r2SCAN with semicore states gives a Zn atom (bonded to 4 O at 1.92 to 2.16 Å) in non-crystalline InGaZnO₄ formed by cooling at 3 kelvin per picosecond (defect-free, quenched sample 6) (remark: such values missed their lab check; a learned potential made the glass) a quadrupole coupling C_Q of ⁶⁷Zn of -28.1 MHz.

LAK on r2SCAN geometries gives a Zn atom (bonded to 4 O; 3.24 Å from the defect) at interstitial H (charge -1; as H on metal; nearest metals Zn at 1.6 Å, Zn at 2.0 Å, Zn at 2.7 Å, Zn at 2.9 Å and Zn at 3.0 Å) in amorphous Ga-Zn oxide (Ga:Zn = 1:2) (remark: such values missed their lab check; a learned potential made the glass; usually not the lowest form at this charge; includes a lasting rearrangement of the glass) a quadrupole coupling C_Q of ⁶⁷Zn of 37.5 MHz.

LAK on r2SCAN geometries gives a Zn atom (bonded to 4 O; 3.82 Å from the defect) at an O vacancy (charge +2; the missing O was bonded to 2 In and 2 Zn; nearest metals In at 2.4 Å, In at 2.5 Å, Zn at 2.6 Å, Zn at 2.6 Å and Zn at 3.4 Å) in amorphous In-Zn-O with In:Zn = 1:5 (remark: such values missed their lab check; a learned potential made the glass) a quadrupole coupling C_Q of ⁶⁷Zn of 12.3 MHz.